DFT results

crystal & symmetry & functional & lowest optical phonon at the zone centre (negative if imaginary) [cm⁻¹] \\
\hline
tetragonal Ta$_3$Cu$_2$ & I4/mmm & EAM (force field) & 86.56 \\
monoclinic La$_4$Al$_3$In & C2/m & HSE06 hybrid DFT & 59.52 \\